DFT results

crystal; symmetry; case; method; remark; result; experiment
LaYAl₂O₆; P4/mmm, tetragonal; -; DFT-PBE; doubtful; hole mass (harmonic mean over directions) 0.861 m_e; -
pyrite-type MgTe₂; -; +1.5% biaxial strain in the (111) plane; DFT (LDA); doubtful; hole mass (harmonic mean over directions) 0.440 m_e; -
ScCu₂InO₄; P2/m, monoclinic; -; DFT-PBE; doubtful; hole mass (harmonic mean over directions) 4.152 m_e; -
trigonal Te; P3121; +2% biaxial strain in the (0001) plane, other dimensions held; WC; doubtful: the gap is so narrow that the bands may be inverted; hole mass (harmonic mean over directions) 0.147 m_e; unstrained Te (P3121): hole mass 0.19 m_e
tetragonal Ruddlesden-Popper Sr₃Hf₂O₇; I4/mmm, tetragonal; -; DFT-PBE; -; hole mass (harmonic mean over directions) 1.404 m_e; -
CdCuCl₄; I4̄, tetragonal; -; DFT-PBEsol; doubtful; hole mass (harmonic mean over directions) 4.163 m_e; -
Na₂PtO₂; Immm, orthorhombic; -; TPSS; doubtful; hole mass (harmonic mean over directions) 2.342 m_e; -
SrSnTi2O6; P4mm; -; DFT-PBEsol; doubtful; hole mass (harmonic mean over directions) 0.733 m_e; -
MnPO₃; C2/m, monoclinic; -; rev-vdW-DF2; -; "hole mass (harmonic mean over directions) 2.655 m_e; largest spin moment on one atom 4.473 μB"; -
H-LaBO₃; -; +2% uniaxial strain along [001], other dimensions held; PBE+D3; -; "hole mass (harmonic mean over directions) 1.443 m_e; energy relative to the unstrained cell 1.849 meV/atom; uniaxial stress, positive in tension 2.259 GPa"; -
cubic AlAs; -; at 3 GPa; DFT-PBE; -; hole mass (harmonic mean over directions) 0.252 m_e; -
CSi3O8; C2/m; -; r2SCAN+D3(BJ); -; hole mass (harmonic mean over directions) 1.490 m_e; -
Y₂AlN₃; Immm, orthorhombic; -; DFT (LDA); -; hole mass (harmonic mean over directions) 0.423 m_e; -
SnGe₂O₆; C2, monoclinic; -; DFT-PBE; doubtful; hole mass (harmonic mean over directions) 5.135 m_e; -
SnGeSeTe; Pmn21; +1.5% uniaxial strain along [100], other dimensions held; GLLB-SC; -; hole mass (harmonic mean over directions) 0.209 m_e; -
ordered MoS₀.₂₅Se₁.₇₅; P3m1, trigonal; +1% biaxial strain in the (0001) plane; DFT-PBE; -; hole mass (harmonic mean over directions) 0.975 m_e; -